crystal  space group  case  functional  remark  result
diamond (carbon)  -  hydrogen-silicon pair (H_i–Si_C), charge state -1, C_3v symmetry  r²SCAN  -  length of the defect's H-Si bond 1.389 Å; total magnetic moment (spin contribution) 0 Bohr magnetons
polar orthorhombic (Pca21) HfO2 with Ba on 3.12% of the cation sites and compensating vacancies on 1.56% of the O sites  -  (001)-oriented film at 0% epitaxial strain, biaxial, one Hf31BaO63 special quasirandom structure, uniform switching through the t-phase  GGA-PBEsol  not checked against measurements; the tetragonal structure is distorted  energy barrier for polarization reversal 69.9 meV per formula unit; energy of the polarization-reversed state with respect to the starting state, for a fixed dopant arrangement 46.5 meV per formula unit; ferroelectric polarization Ps along c, half of the total reversal 2P_s 48.9 μC cm⁻²
ε-hafnium dihydride  -  crystal structure from r2SCAN  HSE  -  ⟨vF⟩ 7.27 ×10⁵ m/s
a-InGaZnO4 cooled at a rate of 3 × 10¹² K/s  -  O atom (bonded to 1 In, 1 Ga and 1 Zn; 2.46 Å from the defect) at an O vacancy holding two H (charge +2; as one H on metal and a hydroxyl; the missing O was bonded to 1 In, 1 Ga and 1 Zn; nearest metals In at 2.0 Å, Ga at 2.0 Å, Zn at 2.5 Å, Zn at 2.9 Å and Ga at 2.9 Å)  r²SCAN  not checked against measurements; a learned potential made the glass; without the cell's charged background, about 0.2 eV higher per unit of positive charge; with the core hole its sign may differ  O 1s BE shift (initial state only) vs. mean O BE of the defect-free film 0.00 eV; initial-state oxygen 1s core-electron binding energy minus that of the same atom without the defect 0.04 eV
amorphous mixed oxide of indium, gallium and zinc in the atomic proportions 1:3:6  -  In atom (neighbours O at 2.11, 2.11, 2.12, 2.20 and 2.24 Å; nearest metal Zn at 3.10 Å; 8.13 Å from the defect) at an O vacancy (charge +1; the missing O was bonded to 1 In and 2 Zn; nearest metals In at 2.0 Å, Zn at 2.5 Å, Zn at 2.9 Å, Zn at 2.9 Å and Zn at 3.0 Å)  HSE06 on r²SCAN geometries  a learned potential made the glass; it may ionize in a larger cell; this form is never the stable one in HSE06  s-orbital spin population in the atom's PAW sphere 0.001 electrons; spin-up minus spin-down p occupancy of the atom's PAW sphere 0.000 electrons; on-site d spin population (PAW sphere) 0.000 electrons
polar orthorhombic (Pca21) ZrO2 with Gd on 12.5% of the cation sites and Ta on 12.5% of the cation sites  -  stress-free, one quasi-random Zr24Gd4Ta4O64 cell, uniform polarization reversal with the polar and spacer layers swapping roles  GGA-PBEsol  not checked against measurements  energy barrier for polarization reversal 26.8 meV per formula unit; energy of the polarization-reversed state with respect to the starting state, for a fixed dopant arrangement -8.0 meV per formula unit; ferroelectric polarization Ps along c, half of the total reversal 2P_s 52.7 μC cm⁻²
elementary step CCHCH2CCCHCHC* + * → CHCCCH2CHC* + CHC* on Rh(211)  -  -  harmonic transition-state theory on RPBE//rev-vdW-DF2  -  log10 kf(200 °C) in s⁻¹ 2.0; log10 kf(300 °C) in s⁻¹ 4.0; log10 kf(400 °C) in s⁻¹ 5.4; log10 of the backward rate constant in site⁻¹ s⁻¹ at 300 °C and unit coverages -1.9
gaseous CHF=CH  -  name: 2-fluorovinyl radical  binary-encounter-Bethe (BEB) theory on Hartree-Fock orbitals with an ωB97M-V threshold  not checked against measurements  total electron-impact ionization cross section at 12 eV 0.0959 Å²; total electron-impact ionization cross section at 15 eV 0.489 Å²; total electron-impact ionization cross section at 20 eV 1.22 Å²; total electron-impact ionization cross section at 30 eV 2.76 Å²; total electron-impact ionization cross section at 50 eV 4.32 Å²; total electron-impact ionization cross section at 70 eV 4.84 Å²
OH adsorbed on Si(111), with one Cl on each top Si atom  -  coverage 0.87 per nm², intact  RPBE-D3//r²SCAN+rVV10  not checked against measurements  Ead (negative values indicate attraction to the surface) -1.56 eV
non-crystalline SiO2 carrying 4.1 OH per nm² of surface  -  C atom (in C2H6ClSi; bonded to 3 H and Si; one of 2 alike) of the adsorbed product of the step O-H* + SiMe3Cl → O-SiMe2Cl* + CH4, adsorbed at an areal density of 0.69/nm²  HSE06 ΔSCF on r²SCAN+rVV10 geometries  its lab check passed, but had no case like this; one small patch, and a learned potential made the glass; the surface is metastable, as it has a lower form; the product may have lower forms  EB(C 1s) (adsorbate-free surface E_vac = 0, calibrated to one experimental line) 290.20 eV
4H-silicon carbide  P63mc, No. 186  zirconium replacing silicon (Zr_Si), 4H, Si(k) site, neutral charge state, defect concentration 1×10²⁰ cm⁻³  HSE06 (partly with r²SCAN force constants) + T-matrix and Boltzmann transport  the same calculation in r2SCAN missed its lab check; from a small supercell, whose images affect the defect strongly  mode-averaged phonon scattering rate at 2 THz due solely to defect-induced mass disorder 0.43 ns⁻¹; mode-averaged phonon scattering rate at 3 THz due solely to defect-induced mass disorder 2.9 ns⁻¹; mode-averaged phonon scattering rate at 4 THz due solely to defect-induced mass disorder 15 ns⁻¹; mode-averaged phonon scattering rate at 6 THz due solely to defect-induced mass disorder 280 ns⁻¹; mode-averaged phonon scattering rate at 8 THz due solely to defect-induced mass disorder 95 ns⁻¹; mode-averaged phonon scattering rate at 12 THz due solely to defect-induced mass disorder 59 ns⁻¹
SiO2/Si0.75Ge0.25(001) interface with the Si0.75Ge0.25 strained to Si  -  Si dangling bond (backed by two Si and one Ge, a centre of the Pb family) near the interface, 0.9 Å into the Si0.75Ge0.25 from interface 1, total charge -1, reaction: Si-H + H in a bond of the channel → bare Si + H2  r²SCAN  one path at one site in one model; the bonds that change differ from those named; the products have a lower arrangement; the same calculation in HSE06 missed its lab check  energy of the final state relative to the neutral dangling bond alone, H2 in the gas and an electron at the conduction edge of Si0.75Ge0.25 -0.02 eV
gaseous SiF2Br2  -  name: dibromodifluorosilane  ωB97X-D3(BJ)  -  Hirshfeld charge q(Si) 0.45 e; Hirshfeld charge per F atom -0.18 e; Hirshfeld charge per Br atom -0.05 e
gaseous HfF4(OMe2)  -  name: (dimethyl ether)tetrafluorohafnium  ωB97X-D3(BJ)  -  shortest distance from the central hafnium atom to a ligand fluorine atom 1.915 Å; longest Hf–F distance from the central atom to a ligand 1.928 Å; Hf–O interatomic distance 2.330 Å; smallest angle between two Hf–F bonds at the same Hf atom 99 deg; largest angle subtended at Hf by two F atoms 120 deg; smallest F–Hf–O bond angle 80 deg
gas-phase reaction NbEtCl4 → NbCl4 + Et  -  -  ωB97M-V//PBE0-D3(BJ)  not checked against measurements  bond dissociation enthalpy at 298 K 145.4 kJ mol⁻¹; Gibbs free energy change of the reaction at 298 K and 1 bar 88 kJ mol⁻¹; Gibbs free energy change of the reaction at 500 K and 1 bar 50 kJ mol⁻¹; Gibbs free energy change of the reaction at 700 K and 1 bar 12 kJ mol⁻¹
the gas-phase reaction GeH3Et → GeH2Et + H  -  -  a collision-limit estimate on ωB97M(2)//PBE0-D3(BJ)  not checked against measurements  upper limit of log10 k∞ (k∞ in s⁻¹) at 200 °C -22.6; upper limit of log10 k∞ (k∞ in s⁻¹) at 300 °C -15.7; upper limit of log10 k∞ (k∞ in s⁻¹) at 400 °C -10.8
Mo(N(CH3)2)4 adsorbed on Mo(110) precovered with 3.4 N(CH3)2 per nm²  -  simulation cell of 1.75 nm² in the surface plane  rev-vdW-DF2  this method missed its lab check on clean surfaces  adsorption energy, with more negative values meaning stronger binding -0.87 eV
AlAs  F-43m  Cd on Al's site at the antiphase boundary on (110), after sliding sideways from the ideal structure, charge -1  HSE06 on r²SCAN geometries  not checked against measurements; the reference site may not be converged  segregation energy at the site closest to the fault plane (negative = bound) 0.131 eV; segregation energy at the lowest-energy site near the fault (negative = bound) -0.110 eV
near-interface trivalent carbon defect (C in place of a top-layer Si, bound to three C) in model 4 of the polar-face SiO2/4H-SiC stack  -  0.9 Å into the 4H-SiC from interface 1, the Si face, (0001), of 4H-SiC against SiO2, total charge -1, reaction: C-H + H in a bond of the channel → bare C + H2  r²SCAN  one path at one site in one model; the bonds that change differ from those named; the same calculation in HSE06 missed its lab check  energy of the initial state relative to the neutral dangling bond alone, H2 in the gas and an electron at the conduction edge of 4H-SiC -0.81 eV; energy of the transition state relative to the neutral dangling bond alone, H2 in the gas and an electron at the conduction edge of 4H-SiC 0.85 eV; energy of the final state relative to the neutral dangling bond alone, H2 in the gas and an electron at the conduction edge of 4H-SiC 0.35 eV
the bcc Mo(110) / about 7 Å of melt-quenched MoO3 / bcc Mo(110) junction  -  the lowest in energy of 3 small samples, listed from the bottom up, close-packed rows parallel  LDA + Landauer transport  the same calculation in r2SCAN missed its lab check on sharp joins of pure metals; a learned potential made the glass; the film has reacted with the leads; its magnetic state is unsure  specific resistance 4.38 fΩ m²; average electron reflection coefficient 84.1 %; Landauer–Büttiker conductance per unit area 0.1919 ×10¹⁵ S/m²
titanium disilicide  Fddd, No. 70  vacancy-mediated migration of lithium, substitutional on the Si site, paired with V_Si, lattice parameters a < b < c  RPBE on r²SCAN geometries  the same calculation in r2SCAN missed its lab check  diffusion activation energy at constant vacancy concentration 0.59 eV
gaseous SnCl4(py)  -  name: tetrachloro(pyridine)tin  ωB97M-V without VV10//ωB97X-D3(BJ)  -  μ_tot 8.63 D
alpha-Al2O3  R-3c  Cl on O's site, charge +1, no free-carrier scattering, 1e20 defects/cm³, averaged over directions  r²SCAN + T-matrix and Boltzmann transport  this method missed its lab check on dopants that give free carriers; the defect's scattering is probably a little low  kL (T = 300 K, boundary scattering length 20 nm) 11.5 W/(m·K); kL (T = 300 K, boundary scattering length 100 nm) 19.0 W/(m·K); kL (T = 300 K, boundary scattering length 1000 nm) 28.3 W/(m·K)
aluminum  Fm-3m, No. 225  interstitial nitrogen paired with off-centre substitutional sulfur on the aluminum site, 108-atom host supercell, solutes separated by 3.15 Å, no host atom adjacent to both, 4 aluminum atoms around N and 3 around S  r²SCAN  -  excess relaxation volume of the pair over the two separated defects combined 0.4 Å^3; greatest distance moved by a host atom 0.23 Å; q_Bader(N) -2.45 e; shortest nitrogen-aluminum distance 1.85 Å; q_Bader(S) -1.78 e; shortest sulfur-aluminum distance 2.33 Å